compound; case; method; remark; segregation energy from the film's middle (negative if favorable) [eV per Nb]
free-standing (101) slab of tetragonal (P42/nmc) HfO2 with 6 cation layers; indexed on a 3.6 × 3.6 × 5.2 Å cell, bare, doped with 1 Nb for Hf and 1 N for O per 45 Å² cell, dopants in the second cation layer; PBEsol on r2SCAN+rVV10 geometries; "the same calculation in r2SCAN+rVV10 missed its lab check; the doped film is only metastable; the doped film is only metastable with the dopants in the middle"; -0.132